Crystal	Space group	Case	Theory	Remark	Defect formation energy [eV]
HfSe$_{2}$Te$_{2}$Zr	P$\bar{3}$m1, No. 164	neutral hafnium on the zirconium site, 48-atom supercell, referenced to the pure elements	r2SCAN+rVV10	doubtful: it includes the strain energy of another functional's geometry	0.15
Ti$_{6}$V$_{7}$	R$\bar{3}$m, No. 166	neutral titanium monovacancy (15-fold site), 52-atom host supercell, V-rich regime	PET-MAD-S 1.6 (machine-learned potential)	-	3.12
AgCuNiSn	R$\bar{3}$m, No. 166	neutral tin monovacancy (next to 6 Cu and 2 Ni), 32-atom supercell, referenced to the pure elements	r2SCAN+rVV10	doubtful	0.56
Ag$_{14}$GaSn	Amm2, No. 38	neutral silver self-interstitial, 32-atom supercell, referenced to the pure elements	PET-OMat-S (machine-learned potential)	-	1.72
La2CrIr3P4	P-4m2	neutral Cr-on-P antisite (site 1 of 3), 30-atom cell, from the pure elements	PBEsol	not the ground state	2.38
AlN$_{8}$Sc$_{7}$	Pmmm, No. 47	neutral scandium monovacancy (site 4 of 4), 32-atom supercell, referenced to the pure elements	AM05	doubtful: it includes the strain energy of another functional's geometry	9.49
Al$_{3}$CrGe$_{2}$Hf$_{3}$	P31m, No. 157	neutral hafnium self-interstitial, 27-atom supercell, referenced to the pure elements	vdW-DF-cx	doubtful: it includes the strain energy of another functional's geometry	4.00
S$_{4}$TaW	R3m, No. 160	neutral tantalum monovacancy, 24-atom supercell, referenced to the pure elements	LDA	doubtful: it includes the strain energy of another functional's geometry	5.79